Computed values

With DFT-r2SCAN, we obtain for ZnMoO$_4$ (zinc molybdate) [Cmcm] a compression modulus of 69 GPa.